First-principles data

crystal, space group, functional, result
Ba3PdAu3, Imm2, r2SCAN, "abs. cross section per particle volume (small sphere in water, 400–700 nm) 23 μm²/μm³; abs. cross section per particle volume (small sphere in water, 700–1350 nm) 11 μm²/μm³"
Tl2NbI4Br2, C2/m, r2SCAN+rVV10, effective mass of electrons at an angle of 21° to the normal of the ab plane 1.2 m_e; b-axis electron effective mass 1.6 m_e; electron effective mass at 2° from [10−1] 1.7 m_e
Zr2CoPd, C2/m, r2SCAN, G 39.9 GPa; elastic modulus (E) 109 GPa; transverse contraction ratio 0.37; calculated density 8.21 g/cm3; bulk modulus (K) 138 GPa; universal elastic anisotropy index 2.3
La4Ir3Ge, Pmm2, r2SCAN, average volume per atom 24.8 Å^3/atom
La2Ir3AgSn4, P-4m2, r2SCAN, theoretical band gap with SOC 0.00 eV
Na3Ag(CO3)2, C2/m, r2SCAN, m_e* 0.70 m_e
LaNiRh, Imma, r2SCAN, ε′(633 nm) -2.5; ε_2 at 633 nm 23
KBa2ReO6, P2_1/c, r2SCAN, theoretical electronic band gap 2.54 eV
Mn6Zn2CN, P4/mmm, r2SCAN, average Bader volume per Mn atom 11.9 Å³; average Bader volume per Zn atom 16.8 Å³; average Bader volume per C atom 10.4 Å³; average Bader volume per N atom 9.9 Å³
FrPaTe3, Pm-3m, r2SCAN+rVV10, electric field gradient (EFG) V_zz at francium nuclei 0.00 ×10²¹ V/m²; electric field gradient (EFG) V_zz at protactinium nuclei 0.00 ×10²¹ V/m²; electric field gradient (EFG) V_zz at tellurium nuclei -3.59 ×10²¹ V/m²; Te-site field-gradient asymmetry parameter 0.00
HgZnSe2, Pna2_1, r2SCAN+rVV10, elastic modulus c44 16.6 GPa; elastic modulus c55 16.2 GPa; elastic modulus c66 18.7 GPa
C10H7BrClNO, P-1, HSE06, theoretical lowest direct bandgap 3.48 eV; theoretical band gap with SOC 3.45 eV
C32H32N2O4Zn, C2, r2SCAN+rVV10, electron m* (∥ c) 2.3 m_e; b-axis electron effective mass 39 m_e; conduction-band effective mass along the bc-plane normal 40 m_e
CaZnF5, C2/c, r2SCAN, saturation magnetic polarisation J_s 0.12 T; spin polarization at the Fermi level -100 %
ThCdAsN, R-3m, r2SCAN, distance to the convex hull 22 meV atom⁻¹; atomization energy per atom 4.89 eV atom⁻¹; calculated density 8.59 g/cm3; E_form (SOC) -1.224 eV atom⁻¹
Ti4MoCu, P4/mmm, r2SCAN, CIELAB lightness L* 81; color coordinate a* 0.00; CIELAB yellow-blue coordinate b* 6; CIELAB chroma 6
ZrGeTeSe3, Cmc2_1, r2SCAN+rVV10, m_e* 0.50 m_e
Tl3IrF7, Cm, r2SCAN+rVV10, average Bader charge of Tl 0.88 e; average Bader charge of Ir 2.13 e; average Bader charge of F -0.68 e
Ba3AsBr2, Immm, r2SCAN+rVV10, plasma frequency 3.05 eV; root-mean-square Fermi velocity 6.07 ×10⁵ m/s; product of resistivity and mean free path 32.6 ×10⁻¹⁶ Ω m²; smallest intraband plasma frequency 2.81 eV; max. plasma freq. 3.23 eV; product of bulk resistivity and mean free path (ρ_0λ) along the optimal axis 29.9 ×10⁻¹⁶ Ω m²
Y4CuTe2Se, P2/m, r2SCAN+rVV10, average Bader volume per Y atom 16.9 Å³; average Bader volume per Cu atom 31.7 Å³; average Bader volume per Te atom 39.6 Å³; average Bader volume per Se atom 32.0 Å³
CmVS3, Pnma, r2SCAN, average QTAIM atomic volume of Cm 18.4 Å³; average Bader volume per V atom 9.6 Å³; average Bader volume per S atom 22.1 Å³
CaMg6ZnO8, P4/mmm, r2SCAN, average volume per atom 10.0 Å^3/atom
Bi2PdAuO6, P2_1/c, r2SCAN, bulk/shear modulus ratio 5.37; compressional wave velocity 3.46 km/s; shear wave velocity 1.34 km/s; average speed of sound 1.51 km/s; Debye temperature 186 K; lower limit of lattice thermal conductivity 0.58 W/m-K
Na3LaNp2Se6, C2/m, r2SCAN+rVV10, b-axis electron effective mass 0.38 m_e; electron effective mass along a 0.39 m_e; effective electron mass along c* 0.67 m_e